- samarium(III) telluride (space group No. 62): PET-OMat-S (machine-learned potential) cell volume per atom 32.0 Å3/atom
- CoCaO2 (space group No. 123), +0.8% uniaxial deformation along [100]: DFT-PBE calculated band gap 0.00 eV
- ordered ZnS0.8Se0.2 (space group No. 8): DFT-PBEsol cell volume per atom 19.9 Å3/atom
- Zn2CdSe3 (space group No. 156), +0.5% uniaxial deformation along [11-20]: GLLB-SC electron effective mass m* 0.11 m0